DFT results

When a thin (11-20)-oriented layer of niobium diboride (about 9 Å thick, with Hf for the outermost Nb) is calculated with optB86b-vdW, the work function is 4.6 eV. When Cs4F12Pb3Sn (space group Im-3m, No. 229) is calculated with PBEsol (remark: doubtful: the cell and its end members may not have kept one structure), the energy of mixing from CsPbF3 and CsSnF3 in the Pm-3m structure is 0.239 meV/atom. When AlGa3Ir4 (space group Im-3m, No. 229) is calculated with PBE (remark: doubtful: it includes the strain energy of another functional's geometry), the formation energy is -0.5 eV/atom. We ran PBE+D3 on Al2Cu(010) surface (space group Cmcm, No. 63) (11.7 Å film) and found that its work function is 4.4 eV.